Crystal; Space group; System; Theory; Remark; Equilibrium activation energy of diffusion by vacancies, from its most stable site [eV]
Ru; P63/mmc; dissolved Y; optB86b-vdW on r2SCAN geometries; the same calculation in r2SCAN missed its lab check on differences between solutes; 4.34
Zr; P6_3/mmc; solute Zn atoms; PBEsol on r2SCAN geometries; the same calculation in r2SCAN missed its lab check on differences between solutes; 3.03
Ta; Im-3m; dissolved La; optB86b-vdW on r2SCAN geometries; the same calculation in r2SCAN missed its lab check on differences between solutes; 3.28
Ti; P63/mmc; dissolved Bi; optB86b-vdW on r2SCAN geometries; the same calculation in r2SCAN missed its lab check on differences between solutes; 2.40
Au; Fm-3m; solute K atoms; RPBE on r2SCAN geometries; the same calculation in r2SCAN missed its lab check on differences between solutes; 0.34
W; Pm-3n; solute Be atoms; optB86b-vdW on r2SCAN geometries; the same calculation in r2SCAN missed its lab check on differences between solutes; 5.96
Ir; Fm-3m; dissolved Bi; PBEsol on r2SCAN geometries; the same calculation in r2SCAN missed its lab check on differences between solutes; 3.80
Hf; P63/mmc; dissolved Y; DFT-r2SCAN; this method missed its lab check on differences between solutes; 3.41
Al; Fm-3m; solute Fe atoms; RPBE on r2SCAN geometries; the same calculation in r2SCAN missed its lab check on differences between solutes; 1.73
Os; P6_3/mmc; solute La atoms; PBEsol on r2SCAN geometries; "the same calculation in r2SCAN missed its lab check on differences between solutes; may not be converged with the cell's size; this route is in doubt"; 4.99
Nb; Im-3m; solute Li atoms; DFT-r2SCAN; this method missed its lab check on differences between solutes; 3.18
Cu; Fm-3m; dissolved La; DFT-r2SCAN; this method missed its lab check on differences between solutes; 1.11